## Si(001)–SiO2 interface model 2, Si atom (bonded to 1 H at 1.46 Å, 1 O at 1.66 Å and 2 Si at 2.37 to 2.38 Å; bonded to the added H; 2.6 Å into the Si from the interface) at a regular Si-Si bond with added H and Cl (charge 0; 1.0 Å into the Si from the interface) in a stack
r2SCAN ΔSCF on HSE06 geometries results
remark: atoms' shifts narrowly missed their lab check; one small model of the interface; the frozen core made Si's shifts 12% too large in test molecules
ΔE_B(Si 2p) referenced to the mean E_B inside the Si without the defect: 1.05 eV

## diamond cubic Si (Fd-3m), interstitial Be, charge +2, atom: Si with 4 Si at 2.38 Å and 1 Be at 2.40 Å, 2.4 Å from the defect
PBEsol ΔSCF on r2SCAN geometries results
remark: such values missed their lab check; one k-point can split like atoms by about 0.3 eV; the frozen core may make Si's shifts 10 to 20% too large; less sure, as charge may have moved towards the hole
Si 2p core-level shift relative to the perfect crystal: 0.87 eV